## Ba2Pd4In3Sb [#115]
r2SCAN results
average volume per atom: 24.7 Å3/atom